{"formula": "ZnPd2Cu", "sg": "Fm-3m", "case": "+0.8% biaxial strain in the (110) plane", "xc": "r2SCAN meta-GGA", "remark": "without LO-TO splitting", "top optical phonon [cm⁻¹]": 212}
{"formula": "Mg2CdZnS4", "sg": "R3m", "xc": "DFT-LDA", "remark": "doubtful: it includes the strain energy of another functional's geometry", "energy of formation [eV per atom]": -1.1}
{"formula": "CuCoZnGa", "sg": "F-43m", "xc": "HSE06 hybrid DFT", "density of states within about 0.2 eV of the Fermi level [states/eV per atom]": 0.195, "spin polarisation near the Fermi level [%]": -11.36, "largest spin moment on one atom [μB]": 1.847}
{"formula": "C40 CrSi2", "sg": "P6222", "case": "at 5 GPa", "xc": "TASK", "theoretical smallest direct gap [eV]": 0.855, "measured": "CrSi2 (P6222) at ambient pressure: smallest direct gap = 0.67 eV (optical absorption)"}
{"formula": "Zr3NbCN3", "sg": "Amm2", "xc": "DFT-LDA", "theoretical band gap [eV]": 0.0}
{"formula": "HfSnPt2Se8", "sg": "P2/m", "case": "-2.4% uniaxial strain along [100]", "xc": "r2SCAN+D3(BJ)", "lattice constant a [Å]": 6.232, "lattice constant b [Å]": 3.778, "lattice constant c [Å]": 11.95, "density [g/cm³]": 7.790, "mean distance to the nearest neighbour [Å]": 2.551, "shortest distance from Se to its first shell of neighbours [Å]": 2.515}
{"formula": "InSbS3", "sg": "Cmc21", "case": "+2.4% uniaxial strain along [010], other dimensions held", "xc": "PET-OMat-S+D3(BJ) (machine-learned potential)", "remark": "without LO-TO splitting", "top optical phonon [cm⁻¹]": 313}
{"formula": "LaAgMgAl4", "sg": "P4/mmm", "case": "on the lattice of LaAgMgIn4", "xc": "HSE06 hybrid DFT", "theoretical band gap [eV]": 0.0}
{"formula": "NbB3", "sg": "R-3m", "case": "on the lattice of MoB3", "xc": "HSE06 hybrid DFT", "density of states within about 0.2 eV of the Fermi level [states/eV per atom]": 0.312}
{"formula": "WCo3AlCu", "sg": "I4/mmm", "xc": "r2SCAN meta-GGA", "remark": "doubtful", "volume [Å³ per atom]": 12}
{"formula": "BaSrTi2O6", "sg": "Fm-3m", "xc": "r2SCAN meta-GGA", "mean electronic relative permittivity": 5.841, "long-wavelength refractive index (mean over directions)": 2.417, "birefringence (extraordinary less ordinary index)": 0.000, "measured": "Ba0.5Sr0.5TiO3 (alloy, Pm-3m): electronic permittivity = 5.37 (298 K, square of refractive index, film deposited at 0% OMR, refractive index squared), refractive index = 2.45 (film, at 470 nm, 298 K)"}
{"formula": "A15 trivanadium silicide", "sg": "Pm-3n", "case": "+1.6% uniaxial strain along [111]", "xc": "r2SCAN meta-GGA", "remark": "without LO-TO splitting", "top optical phonon [cm⁻¹]": 360}
{"formula": "ordered Ta2.5Nb1.5Pt", "sg": "Amm2", "xc": "HSE06 hybrid DFT", "volume [Å³ per atom]": 17}
{"formula": "CdBiS2Br", "sg": "C2/m", "xc": "HSE06 hybrid DFT", "theoretical smallest direct gap [eV]": 2.580}
{"formula": "Ta2PtCu3", "sg": "R-3m", "case": "on the lattice of Ta2PtAl3", "xc": "DFT (PBEsol)", "remark": "without LO-TO splitting", "top optical phonon [cm⁻¹]": 303}
{"formula": "PoTe3Cl4", "sg": "Cm", "xc": "HSE06+D3(BJ)", "remark": "doubtful", "mean electron mass [electron masses]": 0.26}
{"formula": "4H-silver", "xc": "optB88-vdW", "density of states within about 0.2 eV of the Fermi level [states/eV per atom]": 0.274, "mean Fermi velocity [10⁵ m/s]": 13.92}
{"formula": "Ti5Pd", "sg": "P4/mmm", "xc": "DFT-LDA", "energy of formation [eV per atom]": -0.2}
{"formula": "ScKTe2", "sg": "P-421m", "xc": "r2SCAN meta-GGA", "mean electron mass [electron masses]": 0.59}
{"formula": "HfPdCuSn2", "sg": "I-4m2", "xc": "r2SCAN meta-GGA", "density of states within about 0.2 eV of the Fermi level [states/eV per atom]": 0.348}
{"formula": "Pd9CdIn2", "sg": "P-3m1", "xc": "WC", "density of states within about 0.4 eV of the Fermi level [states/eV per atom]": 0.856}
{"formula": "BaSnO2", "sg": "Pmmn", "xc": "r2SCAN meta-GGA", "theoretical smallest direct gap [eV]": 1.635}
{"formula": "Cu2Ga2SeTe3", "sg": "C2", "case": "-2.4% biaxial strain in the (001) plane", "xc": "HSE06 hybrid DFT", "volume [Å³ per atom]": 26}
{"formula": "BaIr2As2", "sg": "I4/mmm", "xc": "DFT-LDA", "density of states within about 0.4 eV of the Fermi level [states/eV per atom]": 0.500}